{"formula": "Li₂Sr₃Nb₄O₁₃", "sg": "I4/mmm, #139", "xc": "r²SCAN, from the Fermi surface", "directionally averaged Drude plasma energy [eV]": 2.94}
{"formula": "Sr3PuN4", "sg": "Fmm2", "xc": "HSE06 with independent particles, at long wavelengths", "Δn(ω→0) (IPA on HSE06 bands)": 0.170, "independent-particle refractive index n(λ → ∞) from the HSE06 band structure": 2.49}
{"formula": "Al₃O₃N(101̄0) surface", "sg": "R3̄m, #166", "xc": "DFT (r2SCAN)", "γ_surf [J m⁻²]": 2.14}
{"formula": "La₂Al₁₇", "sg": "R3̄m, #166", "xc": "phonons alone in r²SCAN, at 300 K", "electron MFP at 300 K (r²SCAN, incl. SOC correction if any) [nm]": 5.4, "phonon-limited electrical resistivity at 300 K (r2SCAN, including any spin-orbit correction) [μΩ-cm]": 25.68}
{"formula": "Y₃GaO₆", "sg": "R3̄, #148", "case": "temperature: 300", "xc": "hybrid DFT (HSE06)", "lattice thermal cond. κ_latt ∥ c (T = 300 K, HSE06, Boltzmann eq.) [W/(m K)]": 7.28}
{"formula": "ZnGeO3", "sg": "Pnma", "xc": "r²SCAN with independent particles and HSE06's gap", "V-number": 44.2, "variation of the optical absorption onset with polarisation [eV]": 0.20, "IPA optical dielectric constant": 3.93, "theoretical maximum solar cell efficiency for a film 500 nm thick [%]": 0.0, "absorption coefficient at 589 nm [per μm]": 0.00}
{"formula": "Cs₂PSe₅(100) surface", "sg": "P1̄, #2", "xc": "r²SCAN+rVV10", "γ_surf [J m⁻²]": 0.24}
{"formula": "Sm₂AlS(111) surface", "sg": "Cmcm, #63", "xc": "DFT (r2SCAN)", "WF [eV]": 3.16}
{"formula": "Sc₄In₂O₉", "sg": "P3̄c1, #165", "xc": "DFT (r2SCAN)", "LTC in the direction of easiest heat flow at 300 K from the phonon Boltzmann equation at the r2SCAN level [W/(m K)]": 10.00}
{"formula": "La₃Pd₂Al₉", "sg": "Immm, #71", "xc": "DFT (r2SCAN)", "theoretical density [g cm⁻³]": 5.07, "decomposition energy (negative if stable) [meV per atom]": 45, "energy of cohesion [eV/atom]": 4.37, "total density of states (TDOS) at E_F [per eV per atom]": 0.33}
{"formula": "K2NiF4-type dibarium stannate", "xc": "AMSET without the carriers' screening of phonons (r²SCAN's bands fitted to HSE06's, with spin-orbit coupling)", "μ_n at 900 K from AMSET [cm2/V·s]": 8, "maximum n-type power factor at 900 K (AMSET) [μW/(cm K²)]": 1.9, "thermoelectric power from AMSET for 10¹⁹ electrons/cm³ at 900 K [μV K⁻¹]": -303, "zT_max (n-type, 900 K, assumed κ_lat)": 0.15, "second-best-axis μ_n at 900 K computed with AMSET [cm2/V·s]": 8, "1/τ_POP (electrons, pure crystal, 900 K) [per ps]": 545.9}
{"formula": "MgNiP", "sg": "Pnma, #62", "xc": "DFT (r2SCAN)", "magnetization M [μ_B/atom]": 0.00}
{"formula": "Cu₂CdSnTe₂S₂", "sg": "C2, #5", "case": "gap: own, wavelength: 365, period: 100, width: 30, height: 150", "xc": "r²SCAN+rVV10, with independent particles", "n (film, λ = 365 nm)": 3.20, "imaginary refractive index k of the film at 365 nm": 1.14}
{"formula": "β-bismuth tetratitanate", "xc": "hybrid DFT (HSE06)", "formation energy per atom [eV/atom]": -2.60}
{"formula": "Li₇In₂", "sg": "P3̄m1, #164", "xc": "DFT (r2SCAN)", "ρ(300 K) [μΩ-cm]": 21.7}
{"formula": "barium digermanate (BaGe₂O₅)", "sg": "Cmce, #64", "xc": "DD-r²SCANH with spin-orbit coupling", "computed band gap E_g [eV]": 5.24}
{"formula": "CuMg₂InSe₄", "sg": "Cm, #8", "xc": "r²SCANh", "formation energy per atom [eV/atom]": -1.03}
{"formula": "Sr₄Os₆O₁₉", "sg": "I23, #197", "xc": "DFT (r2SCAN)", "theoretical density [g cm⁻³]": 7.65, "decomposition energy (negative if stable) [meV per atom]": -13, "energy of cohesion [eV/atom]": 5.60}
{"formula": "baddeleyite-type tantalum oxide nitride", "xc": "optB86b-vdW", "formation energy per atom [eV/atom]": -2.12}
{"formula": "Sr₆N₃ClF₂", "sg": "P3̄m1, #164", "xc": "Meep, on r²SCAN with the gap of HSE06", "extinction ratio of the wire-grid polariser at a wavelength of 193 nm [dB]": 17.3, "wire grid polarizer transmission (193 nm) [%]": 34}
{"formula": "SrNb₈O₁₄", "sg": "Pbam, #55", "case": "temperature: 300", "xc": "hybrid DFT (HSE06)", "lattice thermal cond. κ_latt ∥ c (T = 300 K, HSE06, Boltzmann eq.) [W/(m K)]": 5.14}
{"formula": "TaPt2", "sg": "Immm", "xc": "DFT (r2SCAN)", "theoretical density [g cm⁻³]": 20.03, "decomposition energy (negative if stable) [meV per atom]": 18, "energy of cohesion [eV/atom]": 7.20, "total density of states (TDOS) at E_F [per eV per atom]": 0.50}
{"formula": "La₃ZnSi₃", "sg": "Cmcm, #63", "xc": "DFT (r2SCAN)", "site magnetic moment (max.) [μB]": 0.15, "magnetisation μ_0M [T]": 0.07, "modulus of the electron spin polarization P(E_F) [%]": 21}
{"formula": "Sb₄Te₃", "sg": "R3̄m, #166", "xc": "r²SCAN+rVV10, with independent particles", "imaginary refractive index k of the film at 193 nm": 1.43, "n (film, λ = 193 nm)": 1.18}
{"formula": "pseudobrookite iron(III) titanate", "experiment": "refractive index = 2.39 (pseudobrookite, at 589 nm)", "xc": "r²SCAN+U", "computed Kane energy at the minimum direct band gap [eV]": 0.00, "computed absorption onset offset E_onset − E_g [eV]": 0.11, "birefringence at a wavelength of 589 nm": 0.037, "index of refraction at 589 nm": 2.56}
{"formula": "zinc orthosilicate (Zn₂SiO₄)", "sg": "Pnma, #62", "case": "temperature: 300", "xc": "Boltzmann equation in PET-MAD, on a structure that the potential relaxed and DFT didn't", "Tr(κ_L)/3 at 300 K (BTE, ML interatomic potential) [W/(m K)]": 2.42, "highest principal lattice thermal conductivity at 300 K from the Peierls–Boltzmann equation with a machine-learned force field [W/(m K)]": 3.14, "Boltzmann-transport lattice thermal conductivity κ_l along the poorest-conducting direction at 300 K from a machine-learned force field [W/(m K)]": 1.39, "κ_L anisotropy (max/min) at 300 K from the phonon BTE with an ML potential": 2.27, "MLIP-BTE average κ_lat at 300 K with no isotope scattering [W/(m K)]": 2.45, "mean ratio of phonon linewidth to phonon frequency at 300 K from the Boltzmann equation with MLIP force constants [%]": 4.43}
{"formula": "Fe₁₃Si₂(113) surface", "sg": "P1̄, #2", "xc": "DFT (r2SCAN)", "γ_surf [J m⁻²]": 2.36}
{"formula": "tetragonal strontium molybdate(VI)", "experiment": "refractive index = 1.94 (scheelite, single crystal)", "xc": "an independent-particle absorption spectrum (r²SCAN, shifted to HSE06's gap)", "computed absorption onset offset E_onset − E_g [eV]": 0.24, "birefringence at a wavelength of 589 nm": 0.047, "index of refraction at 589 nm": 2.02}
{"formula": "Cu₂ZnGeTeSe₃", "sg": "Cm, #8", "xc": "DFT (r2SCAN)", "average volume per atom [Å³ per atom]": 23.1}
{"formula": "SrInAs", "sg": "P4/nmm", "xc": "r²SCAN+rVV10", "G [GPa]": 24, "modulus of elasticity [GPa]": 58}
{"formula": "LuTiTaO₆", "sg": "P2₁/c, #14", "xc": "PBE0", "computed minimum vertical gap between the valence and conduction bands [eV]": 6.04, "theoretical density [g cm⁻³]": 8.01, "decomposition energy (negative if stable) [meV per atom]": 2}
{"formula": "langbeinite-type Cs₂Ca₂Be₃F₁₂", "xc": "DFT (r2SCAN)", "clamped-ion permittivity ε_∞ computed with the r2SCAN functional": 1.99}